NbYb6O12 (space group R-3)
functional: GGA-PBEsol
second-order elastic constant C44: 67.37 GPa
Poisson's ratio (Hill): 0.308
longitudinal wave speed cL in a polycrystal: 5.248 km/s
shear sound speed (polycrystalline): 2.765 km/s
Debye temperature from elastic constants: 394.5 K

KGeTaO5 (space group C2/c)
functional: DSH+SOC
theoretical bandgap: 6.51 eV

In2YCsBr3Cl3 (space group P1)
functional: HSE06 hybrid DFT
remark: doubtful
harmonic mean of the directional hole effective masses: 2.191 m0

Co2BaGeP (space group I4mm)
functional: BLYP
theoretical bandgap: 0.00 eV

GaPt2Hf (space group P63/mmc), in the TiPt2Ga lattice
functional: r2SCAN meta-GGA
remark: without LO-TO splitting
highest-frequency Γ mode without LO–TO splitting: 250 1/cm

In2VTi3 (space group P4/mmm), at 10 GPa
functional: HSE06 hybrid DFT
electronic DOS in a window of about ±0.2 eV centered on the Fermi energy: 0.328 states/eV per atom

RhKCs2H6 (space group Fm-3m)
functional: DFT-LDA
electron effective mass m*: 0.83 m0

Tl4As3Bi (space group P-43m)
functional: r2SCAN meta-GGA
remark: without LO-TO splitting
highest-frequency Γ mode without LO–TO splitting: 170 1/cm

Al2NaKPo3Te (space group C2)
functional: GGA-PBEsol
volume per atom: 31.3 Å^3/atom

Mo2WO8 (space group P-3m1), ε_biax = +3% in the (0001) plane
functional: r2SCAN+rVV10
electronic DOS in a window of about ±0.4 eV centered on the Fermi energy: 0.307 states/eV per atom
mean biaxial stress (tension positive): 4.065 GPa

Lu4Se3O4 (space group Amm2)
functional: MACE-MPA-0 (machine-learned potential)
frequency of the lowest Γ-point optical mode (negative values denote imaginary frequencies): 26.73 1/cm

Ga2Sc4N (space group I4/mmm), in the Y4Ga2N lattice
functional: DFT-LDA
electronic DOS in a window of about ±0.2 eV centered on the Fermi energy: 0.685 states/eV per atom

MgZnSe2 (space group R3m), -2.4% biaxial strain in the (0001) plane
functional: SevenNet-l3i5 (machine-learned potential)
E_strain: 8.022 meV/atom
mean biaxial stress (tension positive): -2.173 GPa

SnCaAg2Se4 (space group I-42m)
functional: SevenNet-l3i5 (machine-learned potential)
frequency of the lowest Γ-point optical mode (negative values denote imaginary frequencies): 25.13 1/cm

Al2GaPAs2 (space group P3m1), ε_biax = -1.2% in the (0001) plane
functional: ωB97X
volume per atom: 21.6 Å^3/atom

CuAu-ordered Ga0.5Al0.5N (space group P-4m2), at 8 GPa
functional: GGA-PBEsol
electron effective mass m*: 0.29 m0

Be2Cu (space group Fd-3m)
functional: HSE06 hybrid DFT
electronic DOS in a window of about ±0.2 eV centered on the Fermi energy: 0.139 states/eV per atom

AsInO3 (space group Pna21)
functional: AM05
remark: doubtful
harmonic mean of the directional hole effective masses: 1.664 m0

Al2Ru3Si (space group Cmmm)
functional: HSE06 hybrid DFT
electronic DOS in a window of about ±0.2 eV centered on the Fermi energy: 0.372 states/eV per atom
arithmetic mean of the Voigt and Reuss shear moduli: 140.2 GPa
Young's modulus (Voigt–Reuss–Hill average): 354.3 GPa
Poisson's ratio (Hill): 0.263
longitudinal wave speed cL in a polycrystal: 7.218 km/s
shear sound speed (polycrystalline): 4.092 km/s

ZnHfN2 (space group R-3m)
functional: HSE06 hybrid DFT
theoretical bandgap: 2.63 eV

Pd4W (space group I4/m)
functional: GGA-PBEsol
frequency of the lowest Γ-point optical mode (negative values denote imaginary frequencies): 128.8 1/cm
phonon contribution to the basal-plane electrical resistivity at 300 K: 26.69 μΩ·cm
phonon-limited resistivity along the c axis at 300 K: 22.42 μΩ·cm
electron-phonon coupling parameter: 0.330
mean free path le of conduction electrons at 300 K: 5.430 nm

Hf2ZrTaTi8 (space group C2/m)
functional: r2SCAN meta-GGA
volume per atom: 18.6 Å^3/atom

In2AlAs2Bi (space group Cm)
functional: GGA-PBEsol
formation energy: -0.13 eV/atom

Nb5TaS6 (space group P-31m)
functional: HSE06 hybrid DFT
bulk modulus B0: 204 GPa

Co2ZrGe2 (space group I4/mmm), -1.6% biaxial strain in the (110) plane
functional: GGA-PBEsol
volume per atom: 13.9 Å^3/atom

CaMgO2 (space group R-3m), under biaxial strain of -2.4% in the (0001) plane, other dimensions fixed
functional: r2SCAN meta-GGA
remark: without LO-TO splitting
highest-frequency Γ mode without LO–TO splitting: 559 1/cm

GaZn2AgTe4 (space group I-42m)
functional: MACE-MPA-0 (machine-learned potential)
bulk modulus B0: 41 GPa

ordered Cd0.5Zn0.5In2O4 (space group R3m)
functional: optPBE-vdW
volume per atom: 13.9 Å^3/atom

LuZr3In2 (space group P-3m1)
functional: PET-OMat-S (machine-learned potential)
second-order elastic constant C44: 38.37 GPa
Poisson's ratio (Hill): 0.286
longitudinal wave speed cL in a polycrystal: 4.185 km/s
shear sound speed (polycrystalline): 2.291 km/s
Debye temperature from elastic constants: 266.2 K

InSc3Sr2O8 (space group Cm), ε_biax = +0.75% in the (100) plane
functional: r2SCAN+SOC
E_strain: 1.219 meV/atom
mean biaxial stress (tension positive): 2.015 GPa

ordered Hf0.5Zr0.5O2 (space group P-4m2), at 5 GPa
functional: r2SCAN meta-GGA
lattice constant a: 3.559 Å
c-axis length: 5.138 Å
density ρ: 8.512 g/cc
mean distance to the closest neighbouring atom: 2.062 Å
minimum first-shell coordination distance d_min of Zr: 2.069 Å
maximum distance from Zr to its first-shell neighbors: 2.069 Å

ordered In0.2Al0.8Sb0.2P0.8 (space group Cm)
functional: SevenNet-l3i5 (machine-learned potential)
arithmetic mean of the Voigt and Reuss shear moduli: 34.24 GPa
Young's modulus (Voigt–Reuss–Hill average): 87.36 GPa
Γ-point frequency of the computational cell's topmost phonon branch: 404.9 1/cm
enthalpy of mixing ΔH_mix from the Cm end members InAl4Sb5 and InAl4P5: 33.27 meV/atom
Poisson's ratio (Hill): 0.276
HV (empirical estimate): 5.170 GPa